Within HSE06 on r2SCAN geometries, an O atom (bonded to 3 In and 1 Zn; 3.83 Å from the defect) at interstitial H (charge +1; as a hydroxyl; nearest metals Zn at 2.4 Å, In at 2.7 Å, In at 2.9 Å, In at 2.9 Å and In at 2.9 Å) in amorphous In-Ga-Zn oxide (In:Ga:Zn = 5:1:3) (remark: such values missed their lab check; a learned potential made the glass; includes a lasting rearrangement of the glass) is found to have an oxygen-17 quadrupolar coupling C_Q of 2.99 MHz.